{"formula": "NiCpN adsorbed on Al-terminated NiAl(100)", "xc": "rev-vdW-DF2", "shortest interfacial Ni–Al bond, adsorbate Ni to surface Al [Å]": 2.24, "shortest interfacial C–Al bond, adsorbate C to surface Al [Å]": 2.04, "shortest interfacial N–Al bond, adsorbate N to surface Al [Å]": 1.88, "d_Ni–C of the adsorbed species [Å]": 2.07, "d_max(C-C) within the adsorbate [Å]": 1.57, "d_Ni–N of the adsorbed species [Å]": 1.85}